Compound & Case & Method & Interatomic distance d_Al–O from the defect Al, averaged over 5 adjacent O atoms [Å] & Total spin magnetic moment [Bohr magnetons] \\
\hline
cubic O$_{3}$Sc$_{2}$ & Al$_{Sc}$ center, charge state -1, slightly distorted from S$_{6}$ to C1 symmetry & DFT (r2SCAN) & 1.959 & 1 \\